Calculated properties

At the DFT (PBEsol) level, Ge3 Hf1 O8 (Cmmm, #65) shows a calculated band gap of 1.87 eV.
At the HSE06 hybrid DFT level, Hg2 Pb1 S2 Se1 (P3m1, #156) shows a calculated band gap of 0.72 eV.